Formula; Symmetry; Case; Method; Result
Ti5Mo3C2N2; C2; -; PBEsol+DMFT; "maximum long-time d-shell magnetic moment in the paramagnetic phase 0.115 Bohr magnetons; max. d-shell μ_inst 1.764 Bohr magnetons; ratio of the quasiparticle effective mass to the band mass 1.178"
VZnCd2Ga3; C2/m; -; PBEsol+DMFT; "maximum long-time d-shell magnetic moment in the paramagnetic phase 0.344 Bohr magnetons; max. d-shell μ_inst 2.047 Bohr magnetons; ratio of the quasiparticle effective mass to the band mass 1.220"
TaRuAgO6; P312; -; PBEsol+DMFT; "maximum long-time d-shell magnetic moment in the paramagnetic phase 1.514 Bohr magnetons; max. d-shell μ_inst 2.142 Bohr magnetons"
ScHf2TiC4; P2/m; -; PBEsol+DMFT; "maximum long-time d-shell magnetic moment in the paramagnetic phase 0.058 Bohr magnetons; max. d-shell μ_inst 1.472 Bohr magnetons; ratio of the quasiparticle effective mass to the band mass 1.009"
Ta3Mo2Rh; P4/mmm; -; PBEsol+DMFT; "maximum long-time d-shell magnetic moment in the paramagnetic phase 0.071 Bohr magnetons; max. d-shell μ_inst 1.697 Bohr magnetons; ratio of the quasiparticle effective mass to the band mass 1.069"
Pd2NiSi2; P3m1; -; PBEsol+DMFT; "maximum long-time d-shell magnetic moment in the paramagnetic phase 0.573 Bohr magnetons; max. d-shell μ_inst 1.034 Bohr magnetons; ratio of the quasiparticle effective mass to the band mass 1.714"
manganous sulfide; P4_2/mnm; -; PBEsol+DMFT; "maximum long-time d-shell magnetic moment in the paramagnetic phase 4.633 Bohr magnetons; max. d-shell μ_inst 4.672 Bohr magnetons"
Ni2Co3Ge; P-3m1; -; PBEsol+DMFT; "maximum long-time d-shell magnetic moment in the paramagnetic phase 0.787 Bohr magnetons; max. d-shell μ_inst 1.558 Bohr magnetons; ratio of the quasiparticle effective mass to the band mass 2.099"
Cr2BiTe6; P-31m; -; PBEsol+DMFT; "maximum long-time d-shell magnetic moment in the paramagnetic phase 3.097 Bohr magnetons; max. d-shell μ_inst 3.376 Bohr magnetons"
MnCo2Pt8; C2/m; -; PBEsol+DMFT; "maximum long-time d-shell magnetic moment in the paramagnetic phase 3.810 Bohr magnetons; max. d-shell μ_inst 3.936 Bohr magnetons"
CrPt5; P4/mmm; +1% biaxial strain in the (001) plane, other dimensions held; PBEsol+DMFT; "maximum long-time d-shell magnetic moment in the paramagnetic phase 1.465 Bohr magnetons; max. d-shell μ_inst 2.521 Bohr magnetons; ratio of the quasiparticle effective mass to the band mass 1.550"
LuRuZn4; F-43m; -; PBEsol+DMFT; "maximum long-time d-shell magnetic moment in the paramagnetic phase 0.179 Bohr magnetons; max. d-shell μ_inst 1.446 Bohr magnetons; ratio of the quasiparticle effective mass to the band mass 1.145"
BaAg2MnTe4; I222; -; PBEsol+DMFT; "maximum long-time d-shell magnetic moment in the paramagnetic phase 4.317 Bohr magnetons; max. d-shell μ_inst 4.410 Bohr magnetons"
VNiAs; Pnma; -; PBEsol+DMFT; "maximum long-time d-shell magnetic moment in the paramagnetic phase 0.352 Bohr magnetons; max. d-shell μ_inst 1.962 Bohr magnetons; ratio of the quasiparticle effective mass to the band mass 1.389"
cubic perovskite BaFeO3; -; +2.4% uniaxial strain along [001]; PBEsol+DMFT; "maximum long-time d-shell magnetic moment in the paramagnetic phase 3.822 Bohr magnetons; max. d-shell μ_inst 3.975 Bohr magnetons"
LiVSe2; R3m; -0.75% biaxial strain in the (0001) plane; PBEsol+DMFT; "maximum long-time d-shell magnetic moment in the paramagnetic phase 0.121 Bohr magnetons; max. d-shell μ_inst 1.897 Bohr magnetons"